According to hybrid DFT (HSE06), the (110) surface of Zr5Fe4Rh [P4/mmm] (4.5 Å film) has a workfunction of 3.9 eV.

According to r2SCAN+D3(BJ), a Ga substitutional on Zn in Ca5ZnO6 [C2/m] (substitution level 1/4) has a M_tot per cell of 1 μ_B and a maximum local spin moment of 0.334 μ_B.

At the r2SCAN+SOC level, a Ga substitutional on Sn in Ag6InSn [P-6m2] (substitution level 1/6) shows a mean density of states in a window of roughly ±0.4 eV centred on E_F of 0.279 states/eV per atom.

According to DFT (r2SCAN), a Pb substitutional on Ga in CaZn2GaSi [I-4m2] (substitution level 1/5) (remark: doubtful) has a substitution energy E_sub of 1.0 eV.

According to DFT (PBEsol), Bi substituting for Cd (site 3 of 4) in Cd4Zn2S3Te3 [P1] (1 in 8) has a substitution energy E_sub of 1.8 eV.

According to hybrid DFT (HSE06), double perovskite Ca2ScOsO6 (remark: not the ground state) has a maximum local spin moment of 1.680 μ_B.

According to N12-SX, the (110) surface of InAlAsSb [Pmn21] (15.0 Å film) has a computed E_g (direct) of 1.609 eV.

At the DFT (r2SCAN) level, the (100) surface of InAu5Sb2 [P21/m] (9.7 Å film) shows a mean nearest-neighbor separation of 2.714 Å, a slab thickness between the outermost nuclei of 8.460 Å and a shortest interatomic distance of 2.638 Å.

At the optB86b-vdW level, the (100) surface of CaNiRuGe2 [I-4m2] (4.0 Å film) shows a mean density of states in a window of roughly ±0.2 eV centred on E_F of 0.657 states/eV per atom.

At the WC level, the BaAl2Te4 (101) surface [P4/nbm] (5.2 Å thick layer) shows a computed energy band gap of 2.2 eV.

According to TM, Ba5V5O14 [P-3m1] has a mean density of states in a window of roughly ±0.4 eV centred on E_F of 0.306 states/eV per atom, a spin polarization near E_F of 75.16 % and a maximum local spin moment of 1.937 μ_B.

According to hybrid DFT (HSE06), neutral interstitial O in BaMg2FeH8 [P-3m1] (supercell of 36 atoms) has a displacement d_max of the most displaced host atom of 1.041 Å.

At the hybrid DFT (HSE06) level, a neutral Ti vacancy in a sheet of Ti2ZrMoTe8 (24-atom cell) (remark: not the ground state; doubtful: this k-mesh is coarse for a metal) shows a workfunction of 5.4 eV.

At the DFT (LDA) level, a nanosheet of ordered Hf0.8Zr0.2Se2 [C2/m] (2L) shows an IP of 5.7 eV.

In the lab, bulk WB (I41/amd) shows a band gap of 0 eV (a metal, no gap). At the hybrid DFT (HSE06) level, the alpha-tungsten monoboride (100) surface (6.2 Å thick layer) shows a computed energy band gap of 0.0 eV.

According to r2SCAN-L, Hf substituting for W in Ta2WN3 [P3] (1 in 6) has a mean density of states in a window of roughly ±0.4 eV centred on E_F of 0.326 states/eV per atom.